Calculated properties

Within r2SCAN meta-GGA, K2TaRuO6 (Fm-3m) (remark: not the ground state; doubtful: the cells may be in different spin or electronic states, so their differences needn't come from the stated change) is found to have a mean distance to the nearest neighbour of 2.126 Å and a lattice constant a of 7.889 Å.

Within PBEsol+SOC, Ta2Fe3Mn (R-3m) is found to have a net moment of 0.99 μB per atom.

MgPd5 (Cmmm) (+2.4% biaxial strain in the (001) plane) was studied in DFT-LDA, where its density of states within about 0.2 eV of the Fermi level equals 1.023 states/eV per atom, its energy relative to the unstrained cell equals 7.538 meV/atom and its mean in-plane stress, positive in tension equals 3.188 GPa.

Within HSE06 hybrid DFT, AlIn3NP3 (Cm) (+1.2% shear strain between [100] and [010]) is found to have a calculated band gap of 0.49 eV.